First-principles data

Formula	Symmetry	System	Method	Remark	Principal ¹¹B hyperfine value (smallest in size) [MHz]	Principal ¹¹B hyperfine value (middle in size) [MHz]	Principal ¹¹B hyperfine value (largest in size) [MHz]	Core-polarization part of the isotropic ¹¹B hyperfine coupling [MHz]
α-quartz SiO2	P3_221	B replacing Si next to N replacing O, charge 0, spin 1, about C1 symmetry, nucleus: B with 3 O at 1.42 to 1.43 Å and 1 N at 1.63 Å, part of the defect, 1.63 Å from the atom with the most spin	HSE06 hybrid DFT	the ground state is unsure; HSE06, which gave the structure, may spread the hole too far; in a test radical the isotropic part was over 25% off the all-electron value	-6.61	-14.3	-14.6	1.43
h-BN	P6_3/mmc	vacancy on the B sublattice, at the measured lattice, charge -2, spin 1/2, about Cs symmetry, nucleus: B with 3 N at 1.43 to 1.45 Å, 3.78 Å from the atom with the most spin, mean of 2 alike	HSE06 hybrid DFT	in a test radical the isotropic part was over 25% off the all-electron value	1.34	1.64	3.08	-0.12
4H-SiC	-	B interstitial, 4H polytype, charge 0, spin 1/2, about Cs symmetry, nucleus: B with 1 C at 1.39 Å and 2 Si at 1.87 to 1.90 Å, part of the defect, 1.39 Å from the atom with the most spin	HSE06 hybrid DFT	this charge is never the stable one; in a test radical the isotropic part was over 25% off the all-electron value	-6.54	-24.6	-31.3	-7.22